{"formula": "the gas-phase reaction [Al(OEt)3]2 → 2 Al(OEt)3", "xc": "PBE0-D3(BJ)", "remark": "not checked against measurements", "reaction enthalpy for dissociation at 298 K [kJ/mol]": 279.7, "ΔrS(298 K, 1 bar) [J/(mol K)]": 221}
{"formula": "one added water molecule (whole or as two hydroxyls) in amorphous In-Zn oxide (In:Zn = 1:2)", "case": "charge 0, as two hydroxyls, with O bonded to Zn at 1.99 Å, Zn at 2.14 Å, In at 2.27 Å, and O bonded to Zn at 2.09 Å, In at 2.17 Å", "xc": "r2SCAN", "remark": "a learned potential made the glass", "highest harmonic LVM wavenumber of the defect in a rigid host [1/cm]": 3398, "average Bader charge of those O atoms [e]": -1.29}
{"formula": "K2SrIn7", "sg": "Cmcm", "case": "r2SCAN structure, axes a < b < c", "xc": "r2SCAN + SOC + Boltzmann transport with a constant relaxation time", "remark": "the same calculation in r2SCAN missed its lab check on Hall coefficients for a constant mean free path", "ordinary Hall coefficient R0 at 295 K in a weak field parallel to a (negative for electron-like carriers) [×10⁻¹⁰ m³/C]": -5.79, "weak-field ordinary Hall coefficient at 295 K with the magnetic field along the b axis [×10⁻¹⁰ m³/C]": 17.4, "weak-field ordinary Hall constant at 295 K for a c-axis field (positive if hole-like) [×10⁻¹⁰ m³/C]": 13.2, "ordinary ⟨RH⟩ (295 K, B → 0, orientation average) [×10⁻¹⁰ m³/C]": 8.27}
{"formula": "reaction NbCp(CO)4(g) + 2/3 Si3H8(g) → NbSi2(s) + 5/3 CH3CCH(g) + 4 CO(g) + 11/6 H2(g)", "xc": "rev-vdW-DF2", "remark": "this method missed its lab check, putting depositions too far uphill", "electronic contribution to the reaction energy [eV]": 4.00, "Gibbs free energy of reaction at 200 °C and 1 bar partial pressure of each gas [eV]": -0.11, "Gibbs free energy of reaction at 300 °C and 1 bar partial pressure of each gas [eV]": -0.91, "Gibbs free energy of reaction at 400 °C and 1 bar partial pressure of each gas [eV]": -1.69}
{"formula": "solid Al2(C4H11N2)2(Me)4 (C4H11N2 has SMILES CC(C)(C)N[NH-])", "case": "molecular crystal, space group Pca21, 4 formula units per primitive cell, hypothetical packing copied from the Ga analogue, an ordered model of a disordered crystal", "xc": "rev-vdW-DF2", "average Al–C bond length [Å]": 1.977, "average Al–N bond length [Å]": 1.983, "shortest intermolecular H···H distance [Å]": 2.21, "shortest intermolecular d(C···H) [Å]": 2.86, "shortest intermolecular C···C distance [Å]": 3.82, "shortest intermolecular d(Al···C) [Å]": 4.11}
{"formula": "gas-phase dissociation 1-C4F8 → CF2CFCF2CF2 + F", "case": "parent molecule: octafluoro-1-butene", "xc": "ωB97M-V//ωB97X-D3(BJ)", "remark": "not checked against measurements", "bond cleavage energy at 0 K [eV]": 5.38}
{"formula": "a-InGaO (In:Ga = 1:1)", "case": "O atom (bonded to 2 In and 1 Ga; 3.46 Å from the defect) at an O vacancy holding one H (charge -1; as H on metal; the missing O was bonded to 3 In and 1 Ga; nearest metals Ga at 1.7 Å, In at 1.8 Å, In at 2.5 Å, Ga at 3.6 Å and Ga at 3.7 Å)", "xc": "LAK on r2SCAN geometries", "remark": "such values missed their lab check; a learned potential made the glass; metals trap two of the electrons, and in HSE06 such forms are almost never as stable as charge +1", "¹⁷O quadrupole coupling C_Q (eQV_zz/h) [MHz]": 4.98}
{"formula": "reaction Ru(chd)(CO)3* + O* → Ru(cyclo[CH2CHCHCHCHCH])(CO)3* + OH* on Ru(0001) precovered with 7.5 O per nm²", "case": "1.59 nm² cell, chd: 1,3-cyclohexadiene", "xc": "optB88-vdW//rev-vdW-DF2", "remark": "the same calculation in rev-vdW-DF2 missed its lab check on clean surfaces' barriers", "energy barrier measured from the isolated adsorbed reactants [eV]": 1.52}